When Cu single adatom on anatase TiO2 (101), no adsorbates is calculated with r2SCAN+rVV10, the nearest-neighbor O distance at the saddle point of the minimum-barrier hop is 1.89 Å, the height above the topmost atom of the clean surface at the saddle point of the lowest-barrier hop is 0.66 Å, the q_Bader at the saddle point of the easiest hop is 0.77 e and the absolute Hirshfeld spin moment of the adatom at the saddle point of the easiest hop is 0.00 μ_B.
When one impact of a neutral 25 eV H atom on bare MgO(100) (incident along the normal, aimed at a point 0.1 Å from the highest Mg atom, on a line that passes 0.10 Å from Mg at the top and 0.09 Å from O 2.1 Å below the top, slab at 0 K, depths below the host's highest atom, negative above it) is calculated with r2SCAN molecular dynamics (remark: the pseudopotentials make the closest collision's repulsion too high; one trajectory, not a mean), the distance from the projectile to the nearest atom at 5.6 fs is 1.11 Å, the distance from the projectile to the nearest atom at 6.6 fs is 1.80 Å, the distance from the projectile to the nearest atom at 7.6 fs is 2.48 Å, the distance from the projectile to the nearest atom at 8.5 fs is 2.89 Å and the distance from the projectile to the nearest atom at 9.5 fs is 3.37 Å.
We ran r²SCAN on Li incorporated on the B sublattice (Li_B) in cubic BAs (F-43m) and found that its distance between Li and its nearest neighbor B in the 0 charge state is 2.19 Å and its displacement of Li from the lattice site in charge state 0 is 1.79 Å.
When an O atom (bonded to 2 In and 2 Ga; 3.91 Å from the defect) at an O vacancy (charge +2; the missing O was bonded to 1 In and 2 Ga; nearest metals Ga at 2.1 Å, Ga at 2.3 Å, In at 2.4 Å, Ga at 3.1 Å and Ga at 3.2 Å) in amorphous In-Ga-O with In:Ga = 1:5 is calculated with HSE06 on r2SCAN geometries (remark: such values missed their lab check; a learned potential made the glass; includes a lasting rearrangement of the glass), the ¹⁷O NMR quadrupolar coupling parameter C_Q is 2.55 MHz.
When the reaction Hf(CH3)2(Cp)* → Hf(CH3)(Cp)* + CH3* on Hf/N-terminated HfN(100) is calculated with optB88-vdW//rev-vdW-DF2 (remark: the same calculation in rev-vdW-DF2 missed its lab check; the saddle has no imaginary mode on a rigid slab), the intrinsic activation energy of the surface step, from the adsorbed reactant is 0.66 eV.
We ran HISS + one-dimensional multiphonon theory with HSE06 coupling on the H–P complex (H_i–P_Si) in α-quartz SiO2 (spin magnetic moments of 0 and 1 μB in charge states 0 and -1, respectively) (remark: one charge is never the lowest (negative U); one vibration describes it poorly; such values missed their lab check badly, and real capture can be far faster) and found that its direct multiphonon-emission cross section for conduction-band electron capture at room temperature, q = 0 is 1.3e-23 cm².
When Ga on As's site next to interstitial H in zinc-blende GaAs (F-43m) (charge 0, spin 1/2, about Cs symmetry, nucleus: As with 4 Ga at 2.44 to 2.47 Å, 3.95 Å from the atom with the most spin, mean of 2 alike) is calculated with HSE06, the net spin within the atom's Voronoi cell is 0.036 electrons, the l = 0 projected spin population in the atom's PAW sphere is 0.002 electrons and the PAW-sphere p spin population of the atom is 0.020 electrons.
When Be on Al's site in wurtzite AlN (P63mc) (charge 0, spin 1/2, about C3v symmetry, nucleus: N with 4 Al at 1.89 to 1.90 Å, 2.88 Å from the atom with the most spin, mean of 3 alike) is calculated with r2SCAN on HSE06 geometries (remark: in a test radical the isotropic part was over 25% off the all-electron value), the isotropic part of the nitrogen-14 hyperfine tensor is 4.44 MHz and the dipolar hyperfine coupling T of ¹⁴N (A∥ = A_iso + 2T) is 2.73 MHz.
We ran r²SCAN on ZnSe (F-43m) (shear plane (111), shear direction [1-10], remaining stresses zero) and found that its strain energy at 1.4% shear strain is 0.3 meV atom⁻¹, its strain energy at 3.5% shear strain is 2.0 meV atom⁻¹, its strain energy at 7% shear strain is 7.9 meV atom⁻¹, its strain energy at 10.5% shear strain is 17.6 meV atom⁻¹, its strain energy at 14% shear strain is 30.7 meV atom⁻¹ and its strain energy at 17.5% shear strain is 47.0 meV atom⁻¹.
We ran r2SCAN molecular dynamics on one impact of a neutral 25 eV He atom on clean (110) surface of molybdenum (launched straight down at a 0 K slab, toward a spot 0.1 Å from the highest Mo atom, on a line 0.10 Å from a top Mo and 1.47 Å from another Mo 2.1 Å below the top, depths counted down from the highest host atom, negative values lying above it) (remark: one trajectory, not a mean) and found that its substrate kinetic energy E_k at 0.4 fs is 0.00 eV, its substrate kinetic energy E_k at 2.2 fs is 0.00 eV, its substrate kinetic energy E_k at 4.1 fs is 0.00 eV, its substrate kinetic energy E_k at 6 fs is 0.00 eV, its substrate kinetic energy E_k at 8.5 fs is 1.08 eV and its substrate kinetic energy E_k at 9.6 fs is 2.77 eV.
We ran rev-vdW-DF2 on the elementary step Si3H8* → SiH3SiH2SiH2* + H* on tetragonal WSi2(112) (Si termination) with CO pre-adsorbed at 9.6 per nm² (supercell area of 1.24 nm²) (remark: this method missed its lab check on clean surfaces' barriers; the layer has a lower arrangement that the search missed; the surface itself rearranges; counts from the reactant's rearranged layer; the top may be too high, as its layer is in a higher form than the reactant's; the search may have missed a lower arrangement of the layer; may include a further rebuilding of the surface; the layer is metastable; only an estimate, as no saddle converged; the top lies below the separated reactants or products) and found that its E_TS − E(gas-phase reactant) is 0.70 eV.
We ran r2SCAN+rVV10 on the removal of one surface atom as SiO(g) on (010) face of orthorhombic NiSi (Pnma, b shortest), initially bare, with oxygen adsorbed at an areal density of 7.1 atoms nm⁻² (1.13 nm² supercell) (remark: not checked against measurements; a rebuilt layer, which a real surface needn't reach; an upper bound; the starting surface has a lower form) and found that its ΔE_removal at the most favorable site found, with any ligands drawn from the surface is 4.76 eV.